{"formula": "bare monoclinic HfO2(-111)", "case": "one impact of a neutral 25 eV Cl atom, incident along the normal, aimed at a point 0.1 Å from the highest Hf atom, on a line that passes 1.69 Å from O at the top and 0.10 Å from Hf 0.9 Å below the top, slab at 0 K", "xc": "r²SCAN molecular dynamics", "remark": "not checked against measurements; one trajectory, not a mean", "kinetic energy of the reflected Cl [eV]": 10.21, "share of its energy that the reflected Cl keeps [%]": 40.8, "exit angle of the reflected Cl (from the normal) [degrees]": 9, "scattering angle of the reflected Cl (from its incident direction) [degrees]": 171}
{"formula": "bare NiSi(010), in the setting Pnma, whose b is the shortest axis", "case": "O atom (bonded to W, and to Si of the surface) of intact adsorbed WOCl4, coverage 0.89 per nm²", "xc": "RPBE ΔSCF on r²SCAN+rVV10 geometries", "remark": "not checked against measurements; the thin slab distorts; the surface is metastable, as it has a lower form; at best metastable, as a reacted form is lower", "core-level O 1s binding-energy shift (relative to O bonded to W in gaseous WOCl4, after adding the adsorbate-free surface's work function) [eV]": -3.14}
{"formula": "amorphous SiO2 with 4.1 OH per nm²", "case": "reaction OH* + Hhfac → hfac* + H2O (Hhfac = hexafluoroacetylacetone (enol)), 1.45 nm² cell, gas at 10 Pa", "xc": "transition-state theory on optB88-vdW//r²SCAN+rVV10", "remark": "not checked against measurements; one patch of a glass that a learned potential made; the slab has a lower form", "Arrhenius activation energy of desorption of the gaseous product (250 °C) [eV]": 0.25, "log10 of the rate constant of desorption of the gaseous product in s⁻¹ (250 °C)": 12.4}
{"formula": "2H-MoS2", "sg": "P63/mmc", "case": "Au on Mo's site", "xc": "r²SCAN+rVV10 with HSE06 band edges", "zero phonon line (hole capture at charge -1) [eV]": 0.78, "relaxation energy (hole capture at charge -1) [eV]": 0.07, "emission width at 300 K (hole capture at charge -1) [eV]": 0.14}
{"formula": "Rh", "sg": "Fm-3m", "case": "freestanding 1.14 nm (100) film, 6 atomic layers thick, top surface covered by an ordered hydrogen overlayer at 6.9 atoms nm⁻²", "xc": "r²SCAN", "relaxed interlayer spacing (layers 1 and 2 from the top) [Å]": 1.838, "relaxed interlayer spacing (layers 2 and 3 from the top) [Å]": 1.902, "relaxed interlayer spacing (layers 3 and 4 from the top) [Å]": 1.916}
{"formula": "4H-SiC", "case": "Ti interstitial (Ti_{i}), 4H polytype, charge +2, spin 1, about C3v symmetry, nucleus: C with 4 Si at 1.78 to 1.90 Å, 3.99 Å from the atom with the most spin, mean of 3 alike", "xc": "DD-PBE0 on HSE06 geometries", "isotropic ¹³C hyperfine coupling a [MHz]": 5.01, "axial ¹³C hyperfine coupling b (A∥ = a + 2b) [MHz]": 0.71, "net spin on the atom (in its Voronoi cell) [electrons]": 0.008}
{"formula": "a-InGaZnO4 cooled at a rate of 3 × 10¹² K/s", "case": "O atom (bonded to 1 In, 1 Ga and 1 Zn at 1.87 to 2.06 Å), pristine structure from quench run 3", "xc": "r²SCAN", "remark": "such values missed their lab check; a learned potential made the glass", "quadrupole coupling C_Q of ¹⁷O [MHz]": 4.35, "field-gradient asymmetry η": 0.41}
{"formula": "an isolated pair of neutral N and Mg atoms", "case": "lowest electronic state found, head-on collision, by centre-of-mass energy", "xc": "scalar-relativistic ωB97M-V", "remark": "not checked against measurements", "distance of closest approach (at 1000 eV) [Å]": 0.2884, "distance of closest approach (at 3000 eV) [Å]": 0.1602}
{"formula": "MgAl2O4 spinel", "case": "N on the O site (N_{O})", "xc": "HSE", "remark": "the carriers may be the host's own; a charge may not be stable; the host's gap may be too narrow; not checked against measurements", "transition level above valence band (+4/+3) [eV]": 0.76, "transition level below conduction band (+4/+3) [eV]": 6.42, "transition level above valence band (+3/+2) [eV]": 1.00, "transition level below conduction band (+3/+2) [eV]": 6.18}
{"formula": "substitutional F on the O site in amorphous In-Zn-O (In:Zn = 2:1)", "case": "O site with d(O–Zn) = 1.90 Å and d(O–In) = 2.05, 2.08 Å in the defect-free cell", "xc": "HSE06 (relaxed in HSE06)", "remark": "a learned potential made the glass; not checked against measurements; one site in one model; the ion has left its site, so it's more like an interstitial near a neutral vacancy; includes a lasting rearrangement of the glass", "transition level below conduction band (+1/-1) [eV]": -0.85}
{"formula": "CdSe", "sg": "P6_3mc", "case": "cubic stacking band of 4 layers on (0001), both boundaries taken together", "xc": "LDA on r²SCAN geometries", "step in an electron's potential energy across the fault (going towards the cation face) [eV]": -0.076}
{"formula": "H-terminated Si(100)-(2×1), one H per dimer atom", "case": "etch step (*Si)SiF3 + HF(g) + NH3(g) → *SiH + NH3(g) + SiF4(g) (HF breaking the last Si-Si back bond, with NH3 as the proton's relay; once the site has reacted with 2 HF), simulation cell with a 1.18 nm² cross-section parallel to the surface", "xc": "RPBE//r²SCAN+rVV10", "remark": "not checked against measurements", "co-adsorption energy of both molecules before reaction (negative if bound) [eV]": -0.46, "reaction energy (from the separated reactants to the separated products) [eV]": -1.81, "reaction energy (from the separated reactants to the adsorbed products, before desorption) [eV]": -1.44, "desorption energy of both gaseous products [eV]": -0.37}
{"formula": "a free-standing (001) film of 10 cation layers cut from rutile (P42/mnm) TiO2", "case": "at -2% biaxial strain, bare", "xc": "r²SCAN+rVV10", "remark": "not checked against measurements", "surface energy (mean of both faces, relative to the equally strained crystal) [J/m2]": 1.7, "magnitude of the difference between its faces' vacuum levels [eV]": 0.08}
{"formula": "HfO2 (polar orthorhombic, Pca2_1) co-doped with La on 12.5% and Ge on 6.25% of cation sites, with charge-compensating vacancies on 3.12% of the O sublattice", "case": "cell and ions relaxed to zero stress, single Hf26La4Ge2O62 SQS cell", "xc": "HSE", "remark": "not checked against measurements; the polar phase is strongly distorted", "mean optical permittivity": 4.28}
{"formula": "amorphous In-Ga-Zn oxide (In:Ga:Zn = 2:1:3)", "case": "O atom (bonded to 2 In, 1 Ga and 1 Zn; to 1 Ga and 2 Zn without the defect; 3.49 Å from the defect) at an O vacancy (charge 0; the missing O was bonded to 1 In, 1 Ga and 2 Zn; nearest metals Ga at 1.7 Å, In at 1.9 Å, Zn at 2.0 Å, Zn at 2.6 Å and Ga at 2.8 Å)", "xc": "r²SCAN", "remark": "such values missed their lab check; a learned potential made the glass; it may ionize in a larger cell", "quadrupole coupling C_Q of ¹⁷O [MHz]": -2.46, "field-gradient asymmetry η": 0.24}
{"formula": "amorphous In-Ga-Zn oxide (In:Ga:Zn = 4:2:3)", "case": "O atom (of a hydroxyl; neighbours Zn at 1.98 Å (which has 4 O), Zn at 2.05 Å (4 O), Zn at 2.06 Å (4 O); H at 0.989 Å; 0.99 Å from the defect) at interstitial H (charge +1; as a hydroxyl; nearest metals Zn at 2.3 Å, Zn at 2.4 Å, Zn at 2.8 Å, In at 2.9 Å and Zn at 2.9 Å)", "xc": "HSE06 ΔSCF on r²SCAN geometries", "remark": "a learned potential made the glass; without the cell's charged background, about 0.2 eV higher per unit of positive charge", "core-level O 1s binding-energy shift (relative to its element's mean in the defect-free film) [eV]": 1.41}
{"formula": "bare TiO2-terminated tetragonal SrTiO3(001)", "case": "etch step CF3I(g) → CF3 (on 1 O and 1 Ti) + I (on 1 Ti) (CF3I breaking its C-I bond), simulation cell with a 1.21 nm² cross-section parallel to the surface", "xc": "ωB97M-V//r²SCAN+rVV10", "remark": "not checked against measurements", "activation barrier (from the adsorbed state) [eV]": 2.42, "transition-state energy (relative to the separated reactants) [eV]": 1.84, "reverse barrier [eV]": 4.51, "overall barrier (largest rise from any state to a later one) [eV]": 2.42}
{"formula": "La-doped 180° (100) domain wall (La on the Zr site) in the polar orthorhombic Pca2_1 phase of ZrO2", "case": "with the tetragonal pattern reversed and the polar layers in register, charge -1, defect at (0, 0, 0) of the non-polar parent's cell, one defect per 51 Å² of wall, wall moving with oxygen crossing the cation plane", "xc": "PBEsol on r²SCAN+rVV10 geometries", "remark": "not checked against measurements; uncorrected for its images' field, which can attract the wall", "barrier for the wall to step through the defect (easier direction) [eV]": 0.023, "barrier for the wall to step through the defect (harder direction) [eV]": 0.238, "highest overall climb for the wall to pass the defect (easier direction) [eV]": 0.424, "highest overall climb for the wall to pass the defect (harder direction) [eV]": 0.477}
{"formula": "PCl3 adsorbed on the amorphous Al2O3 surface carrying 7.2 OH per square nanometre", "case": "adsorbed as the whole molecule, 0.90 per square nanometre", "xc": "r²SCAN+rVV10", "remark": "one small patch, and a learned potential made the glass; the surface is metastable, as it has a lower form; at best metastable, as a reacted form is lower in r2SCAN+rVV10", "deformation energy of the surface [eV]": 0.05, "deformation energy of the adsorbate [eV]": 0.08, "interaction energy of the deformed adsorbate and surface [eV]": -0.87, "nonlocal dispersion term of the adsorption energy [eV]": -0.35, "zero-point energy change on adsorption [eV]": 0.02, "highest harmonic wavenumber of the adsorbate [cm-1]": 501}
{"formula": "amorphous 3:2:1 indium-gallium-zinc oxide", "case": "In atom (bonded to 5 O; 2.85 Å from the defect) at an O vacancy holding one H (charge -1; as H on metal; the missing O was bonded to 3 In and 1 Ga; nearest metals Ga at 2.0 Å, In at 2.3 Å, In at 2.3 Å, In at 2.8 Å and Zn at 3.5 Å)", "xc": "LAK on r²SCAN geometries", "remark": "such values missed their lab check, which had only other elements; a learned potential made the glass; it may ionize in a larger cell; metals trap two of the electrons, and in HSE06 such forms are almost never as stable as charge +1; includes a lasting rearrangement of the glass", "quadrupole coupling C_Q of ¹¹⁵In [MHz]": 235}
{"formula": "amorphous In-Ga-Zn oxide (In:Ga:Zn = 3:1:2)", "case": "Zn atom (bonded to 5 O; 3.30 Å from the defect) at interstitial H (charge -1; as H on metal; nearest metals Ga at 1.6 Å, In at 2.2 Å, Zn at 3.2 Å, Zn at 3.3 Å and Zn at 3.3 Å)", "xc": "HSE06 on r²SCAN geometries", "remark": "such values missed their lab check; a learned potential made the glass; usually not the lowest form at this charge; the sign means little, as η is near 1", "quadrupole coupling C_Q of ⁶⁷Zn [MHz]": -10.4}
{"formula": "tetragonal P42/nmc phase of HfO2 in which aluminum replaces 6.25% of the cations, filling consecutive cation planes normal to the polar phase's b axis one at a time, and 1.56% of the oxygen atoms are removed for charge balance", "case": "Hf30Al2O63 supercell, cell shape and volume relaxed to zero stress", "xc": "r²SCAN", "remark": "not checked against measurements; the tetragonal cell is distorted, and is tetragonal only on average; the cell is held, and may deform if free", "mean optical permittivity": 4.61}
{"formula": "amorphous 1:2:1 indium-gallium-zinc oxide", "case": "O atom (bonded to 2 In and 1 Ga; 2.86 Å from the defect) at an O vacancy (charge +2; the missing O was bonded to 1 In, 1 Ga and 1 Zn; nearest metals Zn at 2.1 Å, Ga at 2.7 Å, In at 2.9 Å, Zn at 3.4 Å and Ga at 3.5 Å)", "xc": "r²SCAN", "remark": "such values missed their lab check; a learned potential made the glass; includes a lasting rearrangement of the glass", "quadrupole coupling C_Q of ¹⁷O [MHz]": 5.31, "field-gradient asymmetry η": 0.39}
{"formula": "ZrSi2", "sg": "Cmcm", "case": "atomic site-swapping disorder, chemical long-range order 0.89 on a scale from 0 for random to 1 for ordered", "xc": "r²SCAN on PBEsol geometries", "density of states at the Fermi level [states/(eV atom)]": 0.25, "energy above the perfect crystal [eV/atom]": 0.137}
{"formula": "clean Mo(110)", "case": "C atom (in C8H13Pt; bonded to 3 H and Pt) of the adsorbed product of the step Pt(MeCp)Me3 → Pt(MeCp)Me2* + Me*, coverage 0.89 × 10¹⁴ cm⁻²", "xc": "PBEsol ΔSCF on r²SCAN+rVV10 geometries", "remark": "not checked against measurements; the product may have lower forms; a charge-transfer final state, so the main line may lie higher", "core-level C 1s binding-energy shift (relative to C bonded to 3 H and Pt in gaseous Pt(MeCp)Me3, after adding the adsorbate-free surface's work function) [eV]": -1.11}
{"formula": "pristine RuAl(110)", "case": "surface Ru atom (bonded to H, 6 Al and 4 Ru, and to S of the adsorbate; 0.2 Å above the adsorbate-free surface's top heavy atom) beside reacted MeSH (split into CH3S (on Ru) and H (on Ru)), coverage 1.00 × 10¹⁴ cm⁻²", "xc": "RPBE ΔSCF on r²SCAN+rVV10 geometries", "remark": "its lab check passed, but had no case like this; other products may be lower", "core-level Ru 3d5/2 binding-energy shift (relative to the substrate's own line) [eV]": 0.42}
{"formula": "wurtzite-type AlN with magnesium substituted on 8.33% and titanium on 8.33% of the cation sites", "case": "cell and ions relaxed to zero stress, single Al40Mg4Ti4N48 SQS cell", "xc": "GGA-PBEsol", "longitudinal sound speed along c at open circuit [km/s]": 9.87}
{"formula": "clean W(110)", "case": "Mo(CO)6 adsorbed on a full inhibitor layer of trichloro(propyl)silane (bound by Si(nPr)Cl3 → SiC3H7* + 3 Cl*; 1.3 per nm²), less one molecule per cell,, in-plane cell area 1.48 nm², pressure of the gas 10 Pa", "xc": "transition-state theory on r²SCAN+rVV10", "remark": "not checked against measurements; the adsorbed molecule has taken so much charge that it has all but reacted; with estimated vibrations", "log10 of the equilibrium fractional coverage by the intact molecule, ignoring reactions (250 °C)": 0.0}
{"formula": "monoclinic (P21/c) Hf0.5Zr0.5O2 with Y on 12.5% of the cation sites, Ce on 6.25% of the cation sites and compensating vacancies on 3.12% of the O sites", "case": "stress-free, one quasi-random Hf13Zr13Y4Ce2O62 cell", "xc": "GGA-PBEsol", "remark": "not checked against measurements; the monoclinic phase is strongly distorted", "mean optical permittivity": 5.08}
{"formula": "gas-phase dissociation GaMe3(OH2)⁻ (in loosely held pieces) → GaMe3⁻ + H2O", "xc": "ωB97M-V//ωB97X-D3(BJ)", "remark": "not checked against measurements; the ion is at best metastable; a dipole-bound anion wouldn't show in this basis", "dissociation energy at 0 K [eV]": 0.37}
{"formula": "α-GeSe", "case": "Si on the Se site (Si_{Se})", "xc": "DD-RSH-CAM", "remark": "a further charge may be stable", "highest stable charge [e]": 0.00, "lowest stable charge [e]": -2}
{"formula": "NiAl(110) + 4.3 F/nm² (adsorbed on the bare surface)", "case": "simulation cell with a 0.92 nm² cross-section parallel to the surface", "xc": "r²SCAN+rVV10", "remark": "a rebuilt layer, which a real surface needn't reach; from a provisional projection", "mean ICOHP of the intact back bonds to Ni before the modification (surface Al bonded to 1 F of the added atoms) [eV]": -1.40, "mean ICOHP of the intact back bonds to Ni after the modification (surface Al bonded to 1 F of the added atoms) [eV]": -1.40}